monoclinic hafnium oxide, Sn-Y pair (SnHf–YHf), charge +1, spin 1, about C1 symmetry, nucleus: O with 2 Hf at 2.11 to 2.20 Å and 1 Y at 2.25 Å, with the most spin
functional: HSE06 hybrid DFT
p contribution to the site's PAW-sphere spin magnetisation: 0.633 electrons